Experiment gives LiGaO2 (orthorhombic, class 2mm, Pna21) a density of 4.19 g/cm³.
Q: What does r²SCAN give for LiGaO2 in R3m?
A: The cell length a is 3.101 Å, the unit-cell parameter c is 15.50 Å, the theoretical density is 4.195 g/cm^3, the average nearest-neighbor distance ⟨d_NN⟩ is 1.832 Å and the average nearest-neighbor distance around Ga (CN = 4) is 1.886 Å.

Q: What does HSE06 give for Zr replacing Ti in Sr₂HfTiO₆ in C2/m, no. 12 (1 in 4)?
A: The cell length a is 9.823 Å, the lattice constant b is 5.689 Å, the unit-cell parameter c is 5.708 Å, the average distance from the impurity site to the 6 nearest atoms is 2.060 Å and the volume change per atom is 2.039 %.